DFT results

Compound; System; Method; Remark; Result
InGaZnO4 (amorphous, low density, 5.24 g/cm³); nearest metal to an H on metal at interstitial H (charge -1); HSE06 ΔSCF on r²SCAN geometries; "not checked against measurements; a learned potential made the glass; some sites include a lasting rearrangement of the glass; most sites probably have a lower form"; 1-standard-deviation spread of the In 3d XPS chemical shift over the 10 sites at which that atom is indium 0.33 eV
amorphous In-Ga-Zn oxide (In:Ga:Zn = 2:1:3); "metal with a share of the trapped electrons at an O vacancy holding one H (charge -1; with two electrons trapped on metals)"; r²SCAN ΔSCF; "not checked against measurements; a learned potential made the glass; some sites may ionize in a larger cell; some sites include a lasting rearrangement of the glass; most sites are probably less stable than at charge +1"; 1-standard-deviation spread of the In 3d XPS chemical shift over the 8 sites at which that atom is indium 0.17 eV
indium gallium oxide (amorphous, 3 In per 1 Ga); "metal with a share of the trapped electrons at an O vacancy holding one H (charge -1; with two electrons trapped on metals)"; HSE06 ΔSCF on r²SCAN geometries; "not checked against measurements; a learned potential made the glass; most sites may ionize in a larger cell; some sites include a lasting rearrangement of the glass; most sites are probably less stable than at charge +1"; 1-standard-deviation spread of the In 3d XPS chemical shift over the 11 sites at which that atom is indium 0.33 eV
indium gallium oxide (amorphous, 1 In per 1 Ga); "metal with a share of the trapped electrons at interstitial H (charge -1; with two electrons trapped on metals)"; HSE06 ΔSCF on r²SCAN geometries; "not checked against measurements; a learned potential made the glass; some sites may ionize in a larger cell; some sites aren't minima in HSE06; most sites include a lasting rearrangement of the glass; most sites are probably less stable than at charge +1"; 1-standard-deviation spread of the In 3d XPS chemical shift over the 23 sites at which that atom is indium 0.21 eV
amorphous In-Ga-Zn oxide (In:Ga:Zn = 1:1:4); metal atom (of those within 4 Å) whose 1s level changes most at interstitial H (charge +1); r²SCAN ΔSCF; "not checked against measurements; a learned potential made the glass; most sites include a lasting rearrangement of the glass"; 1-standard-deviation spread of the In 3d XPS chemical shift over the 4 sites at which that atom is indium 0.32 eV
indium zinc oxide (amorphous, 1 In per 5 Zn); "metal with a share of the trapped electrons at interstitial H (charge -1; with two electrons trapped on metals)"; HSE06 ΔSCF on r²SCAN geometries; "not checked against measurements; a learned potential made the glass; most sites may ionize in a larger cell; some sites include a lasting rearrangement of the glass; most sites are probably less stable than at charge +1"; "1-standard-deviation spread of the In 3d XPS chemical shift over the 5 sites at which that atom is indium 0.30 eV; 1-standard-deviation spread of the Zn 2p XPS chemical shift over the 10 sites at which that atom is zinc 0.32 eV"
amorphous In2O3; nearest metal to an H on metal at interstitial H (charge -1); LAK ΔSCF on r²SCAN geometries; "not checked against measurements; a learned potential made the glass; some sites include a lasting rearrangement of the glass; most sites probably have a lower form"; 1-standard-deviation spread of the In 3d XPS chemical shift over the 16 sites at which that atom is indium 0.20 eV
non-crystalline In–Ga–Zn oxide with [In]:[Ga]:[Zn] = 1:4:1; "metal with a share of the trapped electrons at an O vacancy holding one H (charge -1; with two electrons trapped on metals)"; HSE06 ΔSCF on r²SCAN geometries; "not checked against measurements; a learned potential made the glass; some sites include a lasting rearrangement of the glass; most sites are probably less stable than at charge +1"; 1-standard-deviation spread of the In 3d XPS chemical shift over the 4 sites at which that atom is indium 0.39 eV